DFT results

Compound & Symmetry & System & measured & Theory & Remark & Result \\
\hline
C$_9$H$_5$F$_3$MoO$_3$ & P1 & at 8 gigapascals & - & LDA & doubtful & hole mass (harmonic mean over directions) 4.579 m_e \\
Ti$_2$W$_{10}$Al$_3$Cu & Fmm2 & +1.5% (001) biaxial strain & - & EAM (force field) & - & volume 17.0 Å³ per atom \\
Ca3SiO5 & I4/mcm & - & Ca3SiO5 (phase not stated): density = 3.13 g/cm³ & r²SCAN & - & lattice constant a 6.475 Å; lattice constant c 10.50 Å; density 3.444 g/cm³; mean distance to the nearest neighbour 1.969 Å \\
ordered Si$_{0.5}$Ge$_{0.375}$Sn$_{0.125}$ & Pmm2 & +4.5% (010) biaxial strain & - & PBEsol & - & calculated band gap 0.00 eV \\
Hf$_2$ZrSiS$_8$ & P$\bar{4}$2m & - & - & PBEsol & - & calculated smallest direct gap 0.620 eV \\
Co$_2$PtGaGe & Amm2 & at 6 gigapascals & - & PBEsol+DMFT & - & largest lasting moment of a d shell in the paramagnet 0.760 μB; largest instantaneous moment of a d shell 1.567 μB; mass enhancement of the quasiparticles 2.284 \\
Ge6 Mo2 Si2 Ti1 W1 & Imm2, No. 44 & - & - & r²SCAN & - & volume 14.8 Å³ per atom \\
Pd$_2$Cd & C2/m & - & - & PET-OMat-S (machine-learned potential) & - & lowest optical phonon at the zone centre (negative if imaginary) 90.88 cm⁻¹ \\